DFT results

compound & space group & system & functional & remark & result \\
\hline
LiGeTaO5 & C2/c & -1.2% uniaxial strain along [010] & DFT (PBEsol) & doubtful & m_h* (harmonic average over directions) 3.759 m₀ \\
GaCuSSe & Cc & at 2 GPa & DFT (PBE) & - & m_h* (harmonic average over directions) 0.268 m₀ \\
CdZn3O4 & Cm & +2% biaxial strain in the (100) plane, other dimensions held & PBE+D3 & - & m_h* (harmonic average over directions) 0.252 m₀ \\
ScSb3Se3Te3 & R3m & - & PBE+D3(BJ) & - & m_h* (harmonic average over directions) 0.104 m₀ \\
TiZrBa2O6 & P4/mmm & +4.5% shear strain between [001] and [110] & DFT (PBE) & - & m_h* (harmonic average over directions) 1.286 m₀; total energy per atom referenced to zero strain 8.918 meV atom⁻¹; shear component of the stress tensor 4.492 GPa \\
GaInN2 & P3m1 & -1% uniaxial strain along [0001] & GLLB-SC & - & m_h* (harmonic average over directions) 0.261 m₀ \\
TiSnPb2O6 & P4mm & - & PBEsol+U & - & m_h* (harmonic average over directions) 0.703 m₀ \\
Bi3AgNa2S6 & C2/m & - & DFT-LDA & - & m_h* (harmonic average over directions) 0.453 m₀ \\